At the PBEsol+DMFT at 600 K level, NaFeO2 (P3121) (double counting: following, kelvin: 600) shows a share of the density of states projected onto magnetic ions at the poorer gap edge in dynamical mean-field theory (0 if there is no gap or a wide band sets it) of 43 %.

At the PBEsol+DMFT at 600 K with a fixed double counting level, LaAcNi2O6 (R32) (double counting: fixed, kelvin: 600) shows a share of the density of states projected onto magnetic ions at the poorer gap edge in dynamical mean-field theory (0 if there is no gap or a wide band sets it) of 0.0 %.